First-principles data

| Compound | Case | Theory | Remark | Result |
|---|---|---|---|---|
| the reaction CH3C(CH2)O* → CH3CO* + CH2* on Cu(111) | - | harmonic transition-state theory on r2SCAN+rVV10//rev-vdW-DF2 | the same calculation in rev-vdW-DF2 missed its lab check on barriers | log10 of the forward rate constant in s⁻¹ (200 °C) -3.2; log10 of the forward rate constant in s⁻¹ (300 °C) -0.4; log10 of the forward rate constant in s⁻¹ (400 °C) 1.6; log10 of the backward rate constant in s⁻¹ (300 °C, per site at unit coverages) 10.9 |
| diamond cubic Si | Al–vacancy pair, charge 0, spin 1/2, about C2h symmetry, nucleus: Si with 3 Si at 2.35 to 2.40 Å and 1 Al at 2.78 Å, 3.69 Å from the atom with the most spin, mean of 4 alike | DD-PBE0 on HSE06 geometries | sensitive to the k-mesh | net spin on the atom (in its Voronoi cell) 0.049 electrons |
| gaseous Si(NMe2)3(dmae) | dmae: 2-dimethylaminoethoxo | PBE0-D3(BJ) | - | shortest Si-N distance (centre to ligand) 1.713 Å; longest Si-N distance (centre to ligand) 3.882 Å; Si-O distance (centre to ligand) 1.646 Å; intrinsic atomic orbital charge on the central Si 1.56 e; Bader charge on the central Si 3.19 e |
| SiH₂OH(ads) → SiH₂(ads) + OH(ads) on Mo₃Si(110) with Si termination | - | optB88-vdW//rev-vdW-DF2 | not checked against measurements | reaction energy (each species adsorbed separately) 0.06 eV |